Computed values

We ran r2SCAN with a full core hole on an O atom (neighbours Zn at 2.07 Å (which has 3 O), Zn at 2.07 Å (4 O), Zn at 2.11 Å (5 O), Zn at 2.13 Å (5 O), Zn at 2.32 Å (5 O); 2.67 Å from the defect) at an O vacancy (charge 0; the missing O was bonded to 4 Zn; nearest metals Zn at 1.4 Å, Zn at 1.6 Å, Zn at 1.7 Å, Zn at 2.3 Å and Zn at 3.1 Å) in amorphous In-Zn oxide (In:Zn = 1:2) (1 eV broadening, energy scale calibrated to ZnO's measured peak) (remark: not checked against measurements; a learned potential made the glass) and found that its O K-edge absorption cross section at the 1st of 4 peaks is 1.35 Mb, its maximum cross-section σ_max of O K-edge absorption peak 2 of 4 is 0.71 Mb, its absolute height of the 3rd of 4 oxygen K-edge absorption peaks is 0.53 Mb and its absolute height of the 4th of 4 oxygen K-edge XAS peaks is 0.43 Mb.
When the prereaction complex for gas-phase formation of RuH(SiCl3)(C6H6) from Ru(C6H6) and SiHCl3 by oxidative addition (OA) (triplet state) is calculated with PBE0-D3(BJ)//ωB97X-D3(BJ) (ωB97X-V for some structures) (remark: not checked against measurements), the enthalpy relative to the separated reactants at 298 K is -15.4 kJ/mol.
When Mn on Hf's site in HfSiO4 [I41/amd] (net spin 4 μB at charge +1 and 3 μB at charge 0) is calculated with DD-r2SCAN + one-dimensional multiphonon theory with HSE06 coupling (remark: the spin is unsure; the carrier moves to other atoms on the way, and a lower barrier may exist; other routes probably dominate; such values missed their lab check badly, and real capture can be far faster), the direct multiphonon hole capture cross-section at 300 K, charge state 0 is 3.1e-17 cm².
When interstitial O in amorphous In-Ga-Zn oxide (In:Ga:Zn = 4:1:1) (mean over sites) is calculated with HSE06 (relaxed in HSE06) (remark: a learned potential made the glass; not checked against measurements, and a related check on crystals missed), the (2-/-) charge transition level above the VBM is 1.15 eV.